RbInPo (space group Cmcm), (001)-oriented surface, 8.3 Å thick layer; TM; ionization potential: 3.53 eV
Gd2YZn6Al6 (space group Fmmm); DFT (PBEsol); density: 5.895 g/cm³; mean distance to the nearest neighbour: 2.586 Å; lattice constant a: 5.747 Å; lattice constant b: 10.87 Å; lattice constant c: 17.27 Å; mean distance from Y to its 16 nearest neighbours: 3.251 Å
ZrTa2NbN4 (space group P-6m2), neutral nitrogen vacancy (next to 3 Nb and 3 Ta), 32-atom supercell, referenced to the pure elements; MS-B86bl (remark: doubtful: it includes the strain energy of another functional's geometry); formation energy: 2.65 eV
FeCu2Al4 (space group R-3m), (0001)-oriented surface, 13.2 Å thick layer; WC; work function: 4.30 eV
K2PbZrSe4 (space group P2/m), Rb substituting for K (site 1 of 2), 1 in 8; HSE06 hybrid DFT; calculated widest gap near the Fermi level: 1.028 eV; calculated gap between filled and empty levels: 1.028 eV
rhombohedral Mn5Al8, magnesium-on-aluminum substitution (next to 9 Al and 3 Mn), 1 out of 16; PBEsol+DMFT; largest lasting moment of a d shell in the paramagnet: 2.800 μB; largest instantaneous moment of a d shell: 3.152 μB
Hf2PtGa2 (space group C2/m), yttrium-on-hafnium substitution (10-fold site), 1 out of 12; HSE06 hybrid DFT; density of states within about 0.4 eV of the Fermi level: 0.482 states/eV per atom
LaY3Ni14 (space group R3m); r2SCAN meta-GGA; volume: 14.0 Å³ per atom
HfIr2Zn (space group Fm-3m), lithium-on-zinc substitution, 1 out of 8; HSE06 hybrid DFT (remark: doubtful); density of states within about 0.4 eV of the Fermi level: 0.134 states/eV per atom
TaPt (space group Pmma), (001)-oriented surface, 10.0 Å thick layer; r²SCAN+rVV10; density of states within about 0.2 eV of the Fermi level: 0.859 states/eV per atom
HgTl2F2 (space group I4/mmm), neutral Hg-on-Tl antisite, 25-atom cell; r²SCAN-L; calculated widest gap near the Fermi level: 0.874 eV; calculated gap between filled and empty levels: 0.000 eV
MgTi5Ni6 (space group Immm); BLYP; density of states within about 0.4 eV of the Fermi level: 1.050 states/eV per atom
LiSnBr3, neutral lithium vacancy in a sheet, calculated in a cell of 20 atoms; HSE03; calculated widest gap near the Fermi level: 2.116 eV; calculated gap between filled and empty levels: 0.297 eV; net spin moment of the cell: 1 μB; largest spin moment on one atom: 0.266 μB
ordered In0.6Ga0.4Sb (space group I-4m2), (100)-oriented surface, 4.5 Å thick layer; optPBE-vdW (remark: doubtful: it includes the strain energy of another functional's geometry); surface energy: 0.41 J/m²
RbNaZnS2 (space group C2/c), neutral sulfur vacancy, 30-atom supercell, referenced to the pure elements; r²SCAN+D3(BJ); formation energy: 4.06 eV
CaTi2O4-type magnesium aluminate, tellurium-on-aluminum substitution, 1 out of 12; DFT (PBEsol); net spin moment of the cell: 1 μB
ZrTi3N2 (space group Amm2), (010) surface, 3.5 Å film; r²SCAN+SOC; surface energy: 2.30 J/m²
α-quartz GeO2 (space group P3121), Pd substituting for Ge, 1 in 9; PET-OMat-S (machine-learned potential); substitution energy: 6.70 eV
Bi2S2Se, arsenic-on-selenium substitution in a sheet, 1 out of 7; DFT (PBEsol); work function: 6.20 eV
ZrTiCu2Si4 (space group P4mm), neutral interstitial silicon, calculated in a cell of 32 atoms; HSE12s; density of states within about 0.4 eV of the Fermi level: 0.178 states/eV per atom
LiLa2MoO6 (space group P21/c), neutral O vacancy (site 3 of 3), 40-atom cell; r²SCAN50 (remark: doubtful); calculated widest gap near the Fermi level: 4.520 eV
Nb3WMo2 (space group Imma), (001)-oriented surface, 20.3 Å thick layer; PET-OMAD-S (machine-learned potential); surface energy: 2.79 J/m²
HfTi2Te6, sheet; r2SCAN meta-GGA; lattice constant a: 6.710 Å; height between the outermost atoms: 3.428 Å
TiV5Sb2 (space group P-4m2), neutral Ti-on-V antisite (site 1 of 2), 32-atom cell; HSE12s; density of states within about 0.4 eV of the Fermi level: 0.625 states/eV per atom